DFT results

Q: What does DFT (PBE) give for hexagonal La-Co-Ga compound LaCo5Ga in #194?
A: The largest atomic spin magnetic moment is 1.520 μ_B.

Q: What does PET-OMat-S (machine-learned potential) give for cubic lithium indium cobalt selenide (LiInCo4Se8) in #216?
A: The enthalpy of formation is -0.42 eV/atom.

Q: What does MACE-MPA-0 (machine-learned potential) give for tetragonal In3 P2 Sb1 in #119?
A: The bulk modulus K is 56 GPa.

Q: What does SevenNet-l3i5 (machine-learned potential) give for orthorhombic Al1 Ga1 N1 P1 in #25 ((001) plane strained biaxially by -2%)?
A: The strain energy E_s is 3.612 meV atom⁻¹ and the average of the two in-plane principal stresses (tension taken as positive) is -1.939 GPa.

Q: What does DFT (PBE) give for trigonal As1 I1 Mg2 in #156 ((10-10) plane strained biaxially by -2.25%)?
A: The volume per atom is 26.4 Å³/atom.

Q: What does SevenNet-l3i5 (machine-learned potential) give for trigonal silver yttrium selenide (AgYSe2) in #156?
A: The bulk modulus K is 40 GPa.

Task: estimate the DFT (PBEsol) result for rhombohedral lanthanum gold gallium antimonide (La2Au4GaSb) in #166 ((10-10) plane strained biaxially by -2.4%) (remark: doubtful).
Answer: N(E) within ~0.2 eV of E_F 0.434 states/eV per atom

Task: estimate the DFT (PBE) result for Ga4C in R-3m (+1% biaxial strain in the (0001) plane).
Answer: N(E) within ~0.4 eV of E_F 0.313 states/eV per atom, strain energy E_s 0.955 meV atom⁻¹ and average of the two in-plane principal stresses (tension taken as positive) 0.887 GPa

Q: What does PET-OMat-S (machine-learned potential) give for orthorhombic Fe-Pt-Ni compound FePtNi2 in #51 ((100) plane strained biaxially by +3%)?
A: The volume per atom is 12.9 Å³/atom.

Task: estimate the HSE06 hybrid DFT result for tetragonal hafnium zirconium titanium oxide (Hf2ZrTiO8) in #115 (pressurized to 6 GPa).
Answer: calculated minimum vertical band gap 3.802 eV

Task: estimate the DFT (PBE) result for monoclinic N1 O1 Ta1 in #12 (remark: doubtful: it includes the strain energy of another functional's geometry).
Answer: enthalpy of formation -2.04 eV/atom

Q: What does DFT (PBEsol) give for cubic vanadium nickel silicide (VNiSi) in #216?
A: The Debye temperature from elastic constants is 526.4 K.